Q: What does r2SCAN+rVV10 give for the Zr3O (0001) (R-3c)/YSi2 (10-10) (P6/mmm) interface?
A: The separation work is 3.70 J/m², the shortest interfacial contact distance is 2.60 angstrom and the junction contact potential is -0.20 eV.

Task: estimate the r2SCAN+rVV10 result for the Y2O3 (110) (Ia-3)/W (110) (Im-3m) interface (remark: this method missed its lab check).
Answer: out-of-plane electronic dielectric constant of the film 3.78

Task: estimate the r2SCAN+rVV10 result for the NbSe3 (001) (P21/m)/Hf3Si2 (110) (P4/mbm) interface.
Answer: separation work 3.68 J/m², shortest interfacial contact distance 2.59 angstrom and junction contact potential 0.36 eV

Task: estimate the r2SCAN+rVV10 result for K(110) on W2B(101) (CuAl2 structure).
Answer: ideal work of separation (W_sep) 1.27 J/m², work of adhesion (capped at twice the metal surface energy) 0.26 J/m², angle of contact 0 ° and equilibrium interfacial distance d_0 2.53 angstrom

Q: What does r2SCAN with HSE06 band edges give for the interface between TiAl and InAlAs2 (001) (remark: this method failed a lab check: a barrier's change between two contacts on one III–V crystal; this method failed a lab check: a barrier's change between two nitrides or other such compounds on Si or Ge)?
A: The n-type Schottky barrier height is 0.47 eV and the p-type Schottky barrier height is 0.89 eV.

Q: What does r2SCAN with hybrid band edges give for the amorphous Sc0.9Ta0.1O1.6/4H-SiC interface (remark: a learned potential made the glass; this method failed a lab check: barrier for electrons)?
A: The conduction-band offset ΔE_c (Sc0.9Ta0.1O1.6 minus 4H-SiC) is 0.425 eV.

Q: What does r2SCAN+rVV10 give for the MoN (11-20) (P63mc)/Mg2GeO4 (111) (Fd-3m) interface?
A: The shortest interfacial contact distance is 2.03 angstrom and the dipole-induced potential shift at the interface is -0.97 eV.

Q: What does r2SCAN+rVV10 give for Fm-3m Au(111) on Pnma MgB4(100)?
A: The shortest interfacial contact distance is 2.31 angstrom and the dipole-induced potential shift at the interface is 1.19 eV.

Task: estimate the r2SCAN+rVV10 with HSE06 band edges result for the K2MgH4 (001) (I4/mmm)/Ba5Sb4 (100) (Cmce) interface.
Answer: valence band offset of K2MgH4 with respect to Ba5Sb4 -1.23 eV and conduction band offset of K2MgH4 with respect to Ba5Sb4 2.66 eV

Q: What does r2SCAN+rVV10 give for TiO2 (101) (anatase structure) covered by Ru (0001) (remark: this method failed a lab check: a work of adhesion's change between two substrates)?
A: The ideal work of separation (W_sep) is 1.38 J/m², the work of adhesion (capped at twice the metal surface energy) is 1.38 J/m² and the angle of contact is 125 °.

Q: What does r2SCAN with HSE06 band edges give for a LaMg gate on amorphous ZrO2 (remark: a learned potential made the glass; doubtful)?
A: The p-type Schottky barrier height is 4.338 eV.

Q: What does r2SCAN+rVV10 with HSE06 band edges give for an YSb (100) (Fm-3m)/GeSe (100) (Pnma) Schottky contact (remark: this method failed a lab check: a barrier's change between two metals on one substrate)?
A: The n-type Schottky barrier height is 0.82 eV and the p-type Schottky barrier height is 0.52 eV.

Task: estimate the HSE06 + spin-orbit coupling result for the Ge0.71875Si0.28125–Ge heterointerface on a (001) Ge0.71875Si0.28125 substrate.
Answer: conduction band offset of Ge with respect to Ge0.71875Si0.28125 0.062 eV, valence band offset of Ge0.71875Si0.28125 with respect to Ge -0.292 eV, calculated band gap of Ge0.71875Si0.28125 0.931 eV and calculated band gap of Ge 0.702 eV

Q: What does a dielectric-dependent hybrid + spin-orbit coupling give for the β-Ga1.75Al0.25O3–β-Ga2O3 heterointerface on a (001) β-Al0.25In0.25Ga1.5O3 substrate?
A: The conduction band offset of β-Ga2O3 with respect to β-Ga1.75Al0.25O3 is -0.172 eV, the calculated band gap of β-Ga1.75Al0.25O3 is 5.055 eV and the calculated band gap of β-Ga2O3 is 4.896 eV.

Task: estimate the r2SCAN+rVV10 result for the Cs2GeF6 (111) (Fm-3m)/6H SiC (0001)B interface.
Answer: separation work 0.60 J/m², shortest interfacial contact distance 1.82 angstrom and dipole-induced potential shift at the interface -3.14 eV

Q: What does r2SCAN meta-GGA give for TiC on AlN(000-1)?
A: The interface energy E_int is 1.40 J/m².

Q: What does r2SCAN+rVV10 with HSE06 band edges give for Fm-3m NdS(100) on R-3c NaNO3(10-14) (remark: this method failed a lab check: a barrier's change between two metals on one substrate; 4f levels left out)?
A: The n-type Schottky barrier height is 0.52 eV and the p-type Schottky barrier height is 4.61 eV.

Task: estimate the r2SCAN+rVV10 with HSE06 band edges result for the MgGeP2 (101) (I-42d)/AgAlS2 (101) (I-42d) interface, coincidence cell 2 (remark: this method missed its lab check).
Answer: valence band offset of MgGeP2 with respect to AgAlS2 0.45 eV and conduction band offset of MgGeP2 with respect to AgAlS2 -0.65 eV

Task: estimate the r2SCAN+rVV10 result for Au(111) on Mg2SiO4(100) (olivine structure) (remark: this method failed a lab check: a work of adhesion's change between two substrates).
Answer: ideal work of separation (W_sep) 0.75 J/m², work of adhesion (capped at twice the metal surface energy) 0.75 J/m² and angle of contact 113 °

Q: What does r2SCAN+rVV10 give for the Ba3W2O9 (11-23) (R-3c)/BiF3 (101) (Pnma) interface?
A: The separation work is 0.83 J/m², the shortest interfacial contact distance is 2.12 angstrom and the dipole-induced potential shift at the interface is -0.38 eV.

Task: estimate the r2SCAN+rVV10 result for the Bi (0001) (R-3m)/KSmS2 (10-11) (R-3m) interface (remark: this method failed a lab check: work of separation).
Answer: separation work 0.28 J/m²

Task: estimate the r2SCAN+rVV10 with HSE06 band edges result for a Ta2C (01-11) (P-3m1)/InAs (110) (F-43m) Schottky contact (remark: this method failed a lab check: a barrier's change between two metals on one substrate).
Answer: n-type Schottky barrier height -0.40 eV and p-type Schottky barrier height 0.69 eV

Q: What does r2SCAN+rVV10 with HSE06 band edges give for a W5Si3 (100) (I4/mcm)/ZnWO4 (010) (P2/c) Schottky contact (remark: this method failed a lab check: a barrier's change between two metals on one substrate)?
A: The n-type Schottky barrier height is 0.33 eV and the p-type Schottky barrier height is 4.01 eV.

Task: estimate the r2SCAN+rVV10 result for the AlNbO4 (001) (C2/m)/InSe (0001) (P-6m2) interface.
Answer: separation work 0.26 J/m², shortest interfacial contact distance 3.24 angstrom and dipole-induced potential shift at the interface -0.09 eV

Task: estimate the r2SCAN with hybrid band edges result for the amorphous Al0.6Si0.4O0.68N0.68/4H-SiC interface (remark: a learned potential made the glass; this method failed a lab check: barrier for electrons).
Answer: conduction-band offset ΔE_c (Al0.6Si0.4O0.68N0.68 minus 4H-SiC) 1.428 eV

Q: What does r2SCAN with HSE06 band edges give for an AuCo gate on amorphous SiO2 (remark: a learned potential made the glass; doubtful)?
A: The p-type Schottky barrier height is 4.432 eV.

Q: What does r2SCAN+rVV10 with HSE06 band edges give for a HoMg (110) (Pm-3m)/BaAgSb (0001) (P63/mmc) Schottky contact (remark: this method failed a lab check: a barrier's change between two metals on one substrate; 4f levels left out)?
A: The n-type Schottky barrier height is 0.74 eV and the p-type Schottky barrier height is -0.39 eV.

Task: estimate the r2SCAN+rVV10 result for the MoN (10-11) (P63mc)/BaCu2S2 (100) (Pnma) interface (remark: this method failed a lab check: work of separation).
Answer: separation work 2.33 J/m²

Q: What does HSE06 + spin-orbit coupling give for the Ge0.9375Si0.0625–Hg0.5Zn0.5S0.9375Se0.0625 heterointerface on a (110) GaAs substrate (remark: this method failed a lab check: barrier for electrons)?
A: The conduction band offset of Hg0.5Zn0.5S0.9375Se0.0625 with respect to Ge0.9375Si0.0625 is -0.494 eV.

Q: What does r2SCAN+rVV10 give for RuO2 (110) (rutile structure) covered by CuAu (101)?
A: The ideal work of separation (W_sep) is 1.56 J/m², the work of adhesion (capped at twice the metal surface energy) is 1.56 J/m², the angle of contact is 84 ° and the equilibrium interfacial distance d_0 is 1.60 angstrom.

Q: What does dielectric-dependent PBE0 give for the amorphous Al0.9Ti0.1O1.55/GaN interface (remark: a learned potential made the glass)?
A: The calculated band-gap energy of the gate insulator is 6.973 eV.

Q: What does r2SCAN+rVV10 give for P21/m HfSe3(001) on F-43m ZnSe(100)?
A: The separation work is 0.27 J/m², the shortest interfacial contact distance is 3.04 angstrom and the dipole-induced potential shift at the interface is -0.61 eV.